DFT results

Compound; Space group; Case; Method; Magnetic moment [μ_B/atom]; experiment
WFe; Cmmm; -2.4% biaxial strain in the (001) plane; WC; 0.0; -
Ta2ReMoSe8; P3m1; -; vdW-DF-cx; 0.0; -
spinel cobalt ferrite; Fd-3m; -; HSE06; 1.9; saturation moment per atom = 0.529 μB (inverse spinel, extrapolated to 0 K)
cobalt (Co); I4/mmm; -; PBEsol; 1.7; Co (phase not stated): saturation moment per atom = 1.72 μB (saturation, low temperature)